LaZrSb (P4/nmm); r2SCAN+rVV10; ratio of absorption cross-section to particle volume for a small sphere suspended in water at wavelengths of 400 to 700 nm: 15 μm²/μm³; ratio of absorption cross-section to particle volume for a small sphere suspended in water at wavelengths of 700 to 1350 nm: 7.3 μm²/μm³
MgHf2In5 (Pbam); DFT (r2SCAN); ratio of absorption cross-section to particle volume for a small sphere suspended in water at wavelengths of 400 to 700 nm: 13 μm²/μm³; ratio of absorption cross-section to particle volume for a small sphere suspended in water at wavelengths of 700 to 1350 nm: 6.1 μm²/μm³
Cu6AlSn (P-6m2); DFT (r2SCAN); ratio of absorption cross-section to particle volume for a small sphere suspended in water at wavelengths of 400 to 700 nm: 23 μm²/μm³; ratio of absorption cross-section to particle volume for a small sphere suspended in water at wavelengths of 700 to 1350 nm: 2.0 μm²/μm³
Sr₃Zn₂Sn₃ (Cmcm, No. 63); DFT (r2SCAN); ratio of absorption cross-section to particle volume for a small sphere suspended in water at wavelengths of 400 to 700 nm: 11 μm²/μm³; ratio of absorption cross-section to particle volume for a small sphere suspended in water at wavelengths of 700 to 1350 nm: 3.1 μm²/μm³
LaAu₄Al (Cmmm, No. 65); DFT (r2SCAN); ratio of absorption cross-section to particle volume for a small sphere suspended in water at wavelengths of 400 to 700 nm: 29 μm²/μm³; ratio of absorption cross-section to particle volume for a small sphere suspended in water at wavelengths of 700 to 1350 nm: 4.3 μm²/μm³
Y₄Ag₂InAl (R3̄m, No. 166); DFT (r2SCAN); ratio of absorption cross-section to particle volume for a small sphere suspended in water at wavelengths of 400 to 700 nm: 19 μm²/μm³; ratio of absorption cross-section to particle volume for a small sphere suspended in water at wavelengths of 700 to 1350 nm: 6.2 μm²/μm³
SbAs (C2/m); r2SCAN+rVV10; ratio of absorption cross-section to particle volume for a small sphere suspended in water at wavelengths of 400 to 700 nm: 7.1 μm²/μm³; ratio of absorption cross-section to particle volume for a small sphere suspended in water at wavelengths of 700 to 1350 nm: 1.9 μm²/μm³
La₂NS (R3̄m, No. 166); DFT (r2SCAN); ratio of absorption cross-section to particle volume for a small sphere suspended in water at wavelengths of 400 to 700 nm: 7.9 μm²/μm³; ratio of absorption cross-section to particle volume for a small sphere suspended in water at wavelengths of 700 to 1350 nm: 30 μm²/μm³
RhPd₃Si₄ (Pm, No. 6); DFT (r2SCAN); ratio of absorption cross-section to particle volume for a small sphere suspended in water at wavelengths of 400 to 700 nm: 12 μm²/μm³; ratio of absorption cross-section to particle volume for a small sphere suspended in water at wavelengths of 700 to 1350 nm: 7.8 μm²/μm³
La2IrPd3Sb4 (P-4m2); DFT (r2SCAN); ratio of absorption cross-section to particle volume for a small sphere suspended in water at wavelengths of 400 to 700 nm: 18 μm²/μm³; ratio of absorption cross-section to particle volume for a small sphere suspended in water at wavelengths of 700 to 1350 nm: 7.4 μm²/μm³
BaZn₂Ge₂ (P4/nmm, No. 129); DFT (r2SCAN); ratio of absorption cross-section to particle volume for a small sphere suspended in water at wavelengths of 400 to 700 nm: 11 μm²/μm³; ratio of absorption cross-section to particle volume for a small sphere suspended in water at wavelengths of 700 to 1350 nm: 7.2 μm²/μm³
Sc2CoZn (Cmcm); DFT (r2SCAN); ratio of absorption cross-section to particle volume for a small sphere suspended in water at wavelengths of 400 to 700 nm: 15 μm²/μm³; ratio of absorption cross-section to particle volume for a small sphere suspended in water at wavelengths of 700 to 1350 nm: 9.9 μm²/μm³